Relaxed structures from a DFT study of RhCl(CO)2 adsorbed on Al/Rh-terminated RhAl(110) precovered with 15.8 Rh per nm²

They can include metastable forms and reference structures, such as a clean host or a free molecule. Learned potentials proposed many of the starting structures, and made any amorphous part.

A slab (Al32C2ClO2Rh49), relaxed in rev-vdW-DF2 with the first 32 atoms held:
86
Lattice="10.3569 0 0 -3.4523 9.7646 0 0 0 25" pbc="T T F"
Rh 0.863 1.221 6
Al 3.452 1.221 6
Rh 6.042 1.221 6
Al 8.631 1.221 6
Al 0 3.662 6
Rh 2.589 3.662 6
Al 5.178 3.662 6
Rh 7.768 3.662 6
Rh -0.863 6.103 6
Al 1.726 6.103 6
Rh 4.315 6.103 6
Al 6.905 6.103 6
Al -1.726 8.544 6
Rh 0.863 8.544 6
Al 3.452 8.544 6
Rh 6.042 8.544 6
Al 0 0 8.114
Rh 2.589 0 8.114
Al 5.178 0 8.114
Rh 7.768 0 8.114
Rh -0.863 2.441 8.114
Al 1.726 2.441 8.114
Rh 4.315 2.441 8.114
Al 6.905 2.441 8.114
Al -1.726 4.882 8.114
Rh 0.863 4.882 8.114
Al 3.452 4.882 8.114
Rh 6.042 4.882 8.114
Rh -2.589 7.324 8.114
Al 0 7.324 8.114
Rh 2.589 7.324 8.114
Al 5.179 7.324 8.114
Rh 0.868 1.223 10.194
Rh 6.029 1.234 10.187
Al 0.02 3.652 10.237
Rh 2.618 3.655 10.233
Rh 7.79 3.655 10.244
Rh -0.858 6.098 10.214
Al 1.74 6.099 10.209
Rh 4.328 6.096 10.212
Al 6.919 6.091 10.223
Al -1.741 8.53 10.202
Rh 0.837 8.542 10.186
Al 3.436 8.526 10.185
Rh 6.03 8.541 10.191
Al 3.469 1.24 10.265
Al 8.643 1.241 10.253
Al 5.205 3.651 10.281
Rh 7.627 0.011 12.188
Rh 0.903 4.893 12.24
Rh 2.558 7.329 12.235
Rh -0.953 9.758 12.249
Rh -0.742 2.454 12.335
Rh 6.102 4.898 12.303
Rh 7.725 7.342 12.264
Al 1.591 9.711 12.336
Rh 4.412 2.446 12.383
Al 3.542 4.882 12.432
Al -0.032 7.318 12.415
Al 5.143 7.334 12.435
Al 6.766 9.724 12.351
Al 1.873 2.442 12.462
Al -1.65 4.867 12.475
Al 7.059 2.484 12.568
Rh 6.103 0.898 14.285
Rh 0.901 0.951 14.299
Rh -0.201 5.846 14.449
Rh 2.394 5.8 14.438
Rh 1.256 8.251 14.396
Rh 3.864 8.315 14.443
Rh 6.438 8.29 14.423
Rh 8.675 0.84 14.456
Rh 1.042 3.563 14.494
Rh 4.962 5.879 14.505
Rh 7.587 5.862 14.474
Rh -1.334 8.262 14.469
Rh 3.45 0.799 14.673
Rh 8.808 3.452 14.653
Rh 6.234 3.609 14.682
Rh 3.598 3.528 14.778
C 3.099 2.079 16.205
Rh 5.125 1.839 16.489
Cl 6.961 3.308 16.914
O 2.251 2.209 17.046
C 5.085 0.316 17.549
O 1.599 9.097 18.15

A slab (Al32C2ClO2Rh49), relaxed in rev-vdW-DF2 with the first 32 atoms held:
86
Lattice="10.3569 0 0 -3.4523 9.7646 0 0 0 25" pbc="T T F"
Rh 0.863 1.221 6
Al 3.452 1.221 6
Rh 6.042 1.221 6
Al 8.631 1.221 6
Al 0 3.662 6
Rh 2.589 3.662 6
Al 5.178 3.662 6
Rh 7.768 3.662 6
Rh -0.863 6.103 6
Al 1.726 6.103 6
Rh 4.315 6.103 6
Al 6.905 6.103 6
Al -1.726 8.544 6
Rh 0.863 8.544 6
Al 3.452 8.544 6
Rh 6.042 8.544 6
Al 0 0 8.114
Rh 2.589 0 8.114
Al 5.178 0 8.114
Rh 7.768 0 8.114
Rh -0.863 2.441 8.114
Al 1.726 2.441 8.114
Rh 4.315 2.441 8.114
Al 6.905 2.441 8.114
Al -1.726 4.882 8.114
Rh 0.863 4.882 8.114
Al 3.452 4.882 8.114
Rh 6.042 4.882 8.114
Rh -2.589 7.324 8.114
Al 0 7.324 8.114
Rh 2.589 7.324 8.114
Al 5.179 7.324 8.114
Rh 0.872 1.209 10.202
Al 3.455 1.23 10.221
Rh 6.058 1.214 10.217
Al -0.014 3.641 10.24
Al 5.184 3.648 10.22
Rh 7.774 3.642 10.242
Rh 2.587 3.676 10.188
Rh -0.875 6.103 10.181
Al 1.731 6.119 10.196
Rh 4.321 6.098 10.206
Rh 6.057 8.524 10.245
Rh 0.86 8.572 10.173
Al 3.477 8.551 10.223
Al 8.651 1.198 10.258
Al 6.916 6.086 10.256
Al -1.737 8.54 10.261
Rh 0.804 4.957 12.22
Rh 2.556 7.381 12.218
Rh 2.582 0.044 12.284
Rh -0.787 2.343 12.303
Al 1.752 2.546 12.331
Rh 4.296 2.453 12.27
Rh 6.008 4.846 12.266
Rh -2.546 7.25 12.343
Al -0.006 7.416 12.27
Rh 4.353 9.734 12.335
Al 5.174 0.063 12.403
Al 3.408 4.929 12.402
Al 5.166 7.264 12.441
Al 6.927 2.393 12.45
Al 8.636 4.726 12.504
Al 6.88 9.602 12.579
Rh 0.986 1.33 14.276
Rh -0.645 6.207 14.256
Rh 1.092 8.362 14.286
Rh 2.881 3.482 14.373
Rh 4.685 5.617 14.447
Rh 2.036 5.926 14.449
Rh 6.432 0.771 14.466
Rh 5.62 3.203 14.483
Rh 0.295 3.828 14.528
Rh 7.285 5.207 14.539
Rh 3.798 8.046 14.48
Rh 8.241 2.806 14.558
Rh 6.403 7.648 14.571
Rh 3.79 1.095 14.697
Rh -1.547 8.618 14.693
Rh 8.956 0.277 14.822
Rh 1.911 0.734 16.609
C 3.903 0.986 16.64
C -1.389 8.485 16.603
Cl 9.867 0.715 16.968
O 4.665 1.03 17.54
O -1.234 7.787 17.538

A slab (Al32C2ClO2Rh49), relaxed in rev-vdW-DF2 with the first 32 atoms held:
86
Lattice="10.3569 0 0 -3.4523 9.7646 0 0 0 25" pbc="T T F"
Rh 0.863 1.221 6
Al 3.452 1.221 6
Rh 6.042 1.221 6
Al 8.631 1.221 6
Al 0 3.662 6
Rh 2.589 3.662 6
Al 5.178 3.662 6
Rh 7.768 3.662 6
Rh -0.863 6.103 6
Al 1.726 6.103 6
Rh 4.315 6.103 6
Al 6.905 6.103 6
Al -1.726 8.544 6
Rh 0.863 8.544 6
Al 3.452 8.544 6
Rh 6.042 8.544 6
Al 0 0 8.114
Rh 2.589 0 8.114
Al 5.178 0 8.114
Rh 7.768 0 8.114
Rh -0.863 2.441 8.114
Al 1.726 2.441 8.114
Rh 4.315 2.441 8.114
Al 6.905 2.441 8.114
Al -1.726 4.882 8.114
Rh 0.863 4.882 8.114
Al 3.452 4.882 8.114
Rh 6.042 4.882 8.114
Rh -2.589 7.324 8.114
Al 0 7.324 8.114
Rh 2.589 7.324 8.114
Al 5.179 7.324 8.114
Rh 0.867 1.216 10.214
Al 3.465 1.213 10.213
Rh 6.052 1.214 10.214
Al 8.643 1.21 10.223
Al 5.162 3.646 10.187
Al -0.015 3.652 10.2
Rh 2.561 3.659 10.183
Rh 7.751 3.66 10.191
Rh -0.856 6.105 10.198
Rh 4.308 6.113 10.179
Al -1.701 8.534 10.24
Rh 0.893 8.536 10.238
Rh 6.068 8.536 10.244
Al 1.739 6.119 10.265
Al 6.914 6.123 10.255
Al 3.483 8.537 10.267
Rh 2.626 0.01 12.249
Rh 4.277 2.452 12.234
Rh 5.898 4.901 12.205
Rh 7.829 0.009 12.299
Rh 9.447 2.479 12.259
Al 3.329 4.837 12.316
Rh 0.776 4.875 12.269
Al 8.491 4.851 12.345
Rh -2.465 7.329 12.332
Rh 2.711 7.322 12.345
Al 5.262 0.005 12.448
Al 1.685 2.435 12.41
Al 6.859 2.459 12.429
Al 0.169 7.335 12.501
Al -3.383 9.762 12.46
Al 5.34 7.374 12.588
Rh 4.326 5.81 14.295
Rh -0.873 5.863 14.303
Rh 1.496 0.969 14.448
Rh 2.934 3.406 14.369
Rh 8.124 3.434 14.406
Rh 4.089 0.975 14.46
Rh 6.656 1.002 14.471
Rh 9.289 0.99 14.469
Rh 0.339 3.355 14.478
Rh 5.544 3.434 14.457
Rh 6.9 5.746 14.483
Rh -0.687 8.468 14.534
Rh 1.849 8.432 14.64
Rh 7.066 8.363 14.617
Rh 1.669 5.719 14.686
Rh 4.483 8.514 14.709
C 1.339 6.11 16.541
Rh 3.274 6.775 16.53
Cl 4.952 8.355 17.016
O 0.528 6.105 17.396
C 3.766 5.372 17.636
O 4.094 4.461 18.26

A slab (Al32C2ClO2Rh49), relaxed in rev-vdW-DF2 with the first 32 atoms held:
86
Lattice="10.3569 0 0 -3.4523 9.7646 0 0 0 25" pbc="T T F"
Rh 0.863 1.221 6
Al 3.452 1.221 6
Rh 6.042 1.221 6
Al 8.631 1.221 6
Al 0 3.662 6
Rh 2.589 3.662 6
Al 5.178 3.662 6
Rh 7.768 3.662 6
Rh -0.863 6.103 6
Al 1.726 6.103 6
Rh 4.315 6.103 6
Al 6.905 6.103 6
Al -1.726 8.544 6
Rh 0.863 8.544 6
Al 3.452 8.544 6
Rh 6.042 8.544 6
Al 0 0 8.114
Rh 2.589 0 8.114
Al 5.178 0 8.114
Rh 7.768 0 8.114
Rh -0.863 2.441 8.114
Al 1.726 2.441 8.114
Rh 4.315 2.441 8.114
Al 6.905 2.441 8.114
Al -1.726 4.882 8.114
Rh 0.863 4.882 8.114
Al 3.452 4.882 8.114
Rh 6.042 4.882 8.114
Rh -2.589 7.324 8.114
Al 0 7.324 8.114
Rh 2.589 7.324 8.114
Al 5.179 7.324 8.114
Rh 0.87 1.222 10.198
Rh 6.034 1.23 10.179
Al 0.025 3.651 10.24
Rh 2.619 3.653 10.238
Rh 7.794 3.654 10.245
Rh -0.859 6.098 10.214
Al 1.739 6.094 10.213
Rh 4.326 6.096 10.214
Al 6.917 6.091 10.224
Al -1.742 8.533 10.199
Rh 0.834 8.541 10.182
Al 3.436 8.528 10.187
Rh 6.025 8.542 10.191
Al 3.464 1.236 10.265
Al 8.64 1.24 10.255
Al 5.209 3.654 10.267
Rh 7.623 0.018 12.205
Rh 0.9 4.891 12.248
Rh 2.551 7.333 12.233
Rh -0.739 2.445 12.331
Rh 4.437 2.439 12.344
Rh 6.103 4.889 12.301
Rh 7.72 7.36 12.259
Al 1.602 9.718 12.315
Al 6.764 9.731 12.344
Rh -0.952 9.755 12.268
Al 3.536 4.886 12.448
Al -0.042 7.316 12.409
Al 5.132 7.34 12.429
Al 1.894 2.451 12.501
Al -1.657 4.878 12.46
Al 7.065 2.491 12.59
Rh 6.051 0.926 14.294
Rh 0.851 0.98 14.302
Rh -0.23 5.85 14.447
Rh 1.207 8.287 14.368
Rh 6.397 8.314 14.406
Rh 8.625 0.862 14.483
Rh 1.038 3.584 14.534
Rh 2.362 5.855 14.459
Rh 4.929 5.883 14.472
Rh 7.562 5.87 14.469
Rh -1.388 8.236 14.477
Rh 3.817 8.314 14.456
Rh 3.575 3.548 14.64
Rh 8.792 3.479 14.616
Rh 3.393 0.835 14.682
Rh 6.209 3.63 14.714
C 3.057 1.23 16.534
Rh 4.996 1.881 16.529
Cl 6.678 3.455 17.021
O 2.243 1.23 17.388
C 5.473 0.455 17.613
O 2.332 9.288 18.215

A slab (Al32C2ClO2Rh49), relaxed in rev-vdW-DF2 with the first 32 atoms held:
86
Lattice="10.3569 0 0 -3.4523 9.7646 0 0 0 25" pbc="T T F"
Rh 0.863 1.221 6
Al 3.452 1.221 6
Rh 6.042 1.221 6
Al 8.631 1.221 6
Al 0 3.662 6
Rh 2.589 3.662 6
Al 5.178 3.662 6
Rh 7.768 3.662 6
Rh -0.863 6.103 6
Al 1.726 6.103 6
Rh 4.315 6.103 6
Al 6.905 6.103 6
Al -1.726 8.544 6
Rh 0.863 8.544 6
Al 3.452 8.544 6
Rh 6.042 8.544 6
Al 0 0 8.114
Rh 2.589 0 8.114
Al 5.178 0 8.114
Rh 7.768 0 8.114
Rh -0.863 2.441 8.114
Al 1.726 2.441 8.114
Rh 4.315 2.441 8.114
Al 6.905 2.441 8.114
Al -1.726 4.882 8.114
Rh 0.863 4.882 8.114
Al 3.452 4.882 8.114
Rh 6.042 4.882 8.114
Rh -2.589 7.324 8.114
Al 0 7.324 8.114
Rh 2.589 7.324 8.114
Al 5.179 7.324 8.114
Rh 0.853 1.247 10.189
Al 3.456 1.212 10.211
Rh 6.049 1.202 10.23
Al 0.003 3.675 10.207
Rh 2.593 3.662 10.215
Al 5.194 3.655 10.245
Rh 7.767 3.658 10.201
Rh -0.868 6.114 10.192
Al 1.731 6.088 10.22
Rh 4.324 6.085 10.241
Rh 0.867 8.54 10.205
Rh 6.032 8.547 10.18
Al -1.715 8.567 10.181
Al 8.619 1.203 10.273
Al 6.887 6.082 10.261
Al 3.469 8.534 10.263
Rh 2.571 0.034 12.24
Rh 4.305 2.413 12.237
Rh -2.638 7.462 12.189
Al -0.007 0.15 12.336
Rh -0.881 2.535 12.279
Rh 0.818 4.902 12.266
Rh 2.575 7.28 12.262
Al 6.957 2.321 12.436
Al 1.726 2.487 12.426
Rh 6.049 4.768 12.372
Al -1.744 5.03 12.361
Al -0.024 7.357 12.42
Rh 4.319 9.696 12.354
Al 3.505 4.839 12.511
Al 5.191 7.195 12.49
Al 1.76 9.698 12.461
Rh 8.03 3.703 14.314
Rh 6.305 8.592 14.26
Rh 3.931 0.686 14.447
Rh 1.263 0.958 14.384
Rh -0.48 5.836 14.415
Rh -1.384 8.25 14.441
Rh 5.633 2.681 14.479
Rh 3.077 3.135 14.47
Rh 0.424 3.416 14.493
Rh 2.183 5.541 14.473
Rh 7.295 6.199 14.456
Rh 1.284 7.998 14.478
Rh 3.851 7.526 14.563
Rh 9.037 1.365 14.763
Rh 4.923 5.186 14.807
Rh 6.508 0.313 14.878
Rh 5.061 9.083 16.51
C 9.255 1.19 16.678
Cl 4.642 6.703 16.835
C 3.13 9.722 16.758
O 9.632 1.739 17.651
O 2.615 9.719 17.816

A slab (Al32Rh48), relaxed in rev-vdW-DF2 with the first 32 atoms held:
80
Lattice="10.3569 0 0 -3.4523 9.7646 0 0 0 25" pbc="T T F"
Rh 0.863 1.221 6
Al 3.452 1.221 6
Rh 6.042 1.221 6
Al 8.631 1.221 6
Al 0 3.662 6
Rh 2.589 3.662 6
Al 5.178 3.662 6
Rh 7.768 3.662 6
Rh -0.863 6.103 6
Al 1.726 6.103 6
Rh 4.315 6.103 6
Al 6.905 6.103 6
Al -1.726 8.544 6
Rh 0.863 8.544 6
Al 3.452 8.544 6
Rh 6.042 8.544 6
Al 0 0 8.114
Rh 2.589 0 8.114
Al 5.178 0 8.114
Rh 7.768 0 8.114
Rh -0.863 2.441 8.114
Al 1.726 2.441 8.114
Rh 4.315 2.441 8.114
Al 6.905 2.441 8.114
Al -1.726 4.882 8.114
Rh 0.863 4.882 8.114
Al 3.452 4.882 8.114
Rh 6.042 4.882 8.114
Rh -2.589 7.324 8.114
Al 0 7.324 8.114
Rh 2.589 7.324 8.114
Al 5.179 7.324 8.114
Rh 0.857 1.223 10.186
Al 3.462 1.246 10.191
Rh 6.051 1.212 10.217
Al 8.647 1.194 10.243
Rh 7.783 3.634 10.24
Rh 2.581 3.686 10.195
Al 5.188 3.651 10.225
Rh -0.869 6.105 10.186
Al 1.736 6.129 10.191
Rh 4.325 6.094 10.217
Al 6.921 6.077 10.243
Al 3.462 8.533 10.225
Rh 6.057 8.517 10.24
Rh 0.854 8.568 10.195
Al -0.012 3.647 10.259
Al -1.738 8.529 10.259
Rh 2.549 0.13 12.22
Rh 0.823 5.013 12.22
Rh 9.533 2.313 12.338
Rh 4.288 2.467 12.254
Rh 6.043 4.842 12.269
Rh 7.807 7.195 12.338
Rh 2.562 7.35 12.254
Rh 4.318 9.725 12.27
Al 5.167 0.023 12.44
Al 1.719 2.593 12.357
Al 3.441 4.906 12.44
Al -0.007 7.475 12.357
Al 6.926 2.374 12.456
Al 8.669 4.718 12.499
Al 5.199 7.256 12.456
Al 6.943 9.6 12.499
Rh 1.14 1.258 14.308
Rh -0.586 6.141 14.308
Rh 2.965 3.356 14.426
Rh 1.238 8.238 14.426
Rh 6.5 0.693 14.48
Rh 3.819 0.904 14.465
Rh 5.645 3.12 14.476
Rh 0.357 3.734 14.469
Rh 4.773 5.575 14.479
Rh 2.092 5.786 14.466
Rh 3.919 8.002 14.475
Rh -1.37 8.617 14.469
Rh 9.074 0.246 14.558
Rh 8.272 2.739 14.608
Rh 7.348 5.128 14.557
Rh 6.545 7.622 14.608
